Computed values

compound; symmetry; system; method; remark; result
Ba₂Ca₂Sb₂S; I4/mmm; electrons; HSE06 with spin–orbit coupling; -; "S (900 K, doping 1e+18 cm⁻³) -478 uV/K; S (900 K, doping 1e+19 cm⁻³) -311 uV/K; S (900 K, doping 1e+20 cm⁻³) -140 uV/K"
MgPd5P; P4/mmm; -; r²SCAN; -; "mean phonon frequency ⟨ω⟩ for Mg atoms 234 cm⁻¹; mean phonon frequency ⟨ω⟩ for Pd atoms 141 cm⁻¹; mean phonon frequency ⟨ω⟩ for P atoms 282 cm⁻¹"
CsAsOF₄; P2₁/c; at 300 K; r²SCAN; -; "lattice thermal conductivity along the a axis 0.47 W/mK; lattice thermal conductivity along the b axis 0.56 W/mK; lattice part of the thermal conductivity along c 0.53 W/mK"
Sr₂CaWO₆; Fm3̄m; -; HSE06; -; "clamped-ion dielectric permittivity ε(∞) 3.80; refr. index 1.95; birefringence Δn 0.000; below-bandgap Fresnel reflectance 0.104; electronic polarizability 16.3 Å³ per formula unit"
Bi₃AsTe₃; P2₁/m; -; r2SCAN with spin–orbit coupling; The undoped crystal's own electrons and holes change the coefficient by 10 μV/K or more up to 10²⁰ per cm³ at 300 K, up to 10²¹ at 600 K and up to 10²¹ at 900 K, and the second set's often at heavier doping and lower temperature too. Those values, of which some even have their sign reversed, hang on the overlap, and on giving electrons and holes the same relaxation time. r2SCAN can close a real gap. HSE06 gives these bands no gap; "σ/τ (undoped, best-conducting axis, 300 K) 13 ×10¹⁸ per Ω m s; σ/τ (undoped, best-conducting axis, 600 K) 22 ×10¹⁸ per Ω m s; σ/τ (undoped, best-conducting axis, 900 K) 32 ×10¹⁸ per Ω m s; second-largest principal value of intrinsic σ/τ at 300 K 9.1 ×10¹⁸ per Ω m s; second-largest principal value of intrinsic σ/τ at 600 K 17 ×10¹⁸ per Ω m s; second-largest principal value of intrinsic σ/τ at 900 K 29 ×10¹⁸ per Ω m s"
V₃Si₂O₈; Pc; at 300 K; r2SCAN+U; -; "a-axis lattice thermal conductivity of a single 100 nm grain 7.9 W/mK; single-grain lattice thermal conductivity κl (b axis, 100 nm grain) 7.7 W/mK; lattice contribution to the thermal conductivity along c within one grain of size 100 nm 8.3 W/mK"
Mn₂(SO₄)(OH)₂; C2/c; at 300 K; r2SCAN+U; -; "median mean free path (MFP) of heat-conducting phonons 16 nm; κ-weighted median phonon speed 2.8 km s⁻¹; median heat-carrier lifetime 4.6 ps"
LaBi5O9; Cm; -; r2SCAN with spin–orbit coupling; -; Seebeck coefficient at zero doping and 900 K with 1/τ(E) ∝ DOS(E) -721 uV/K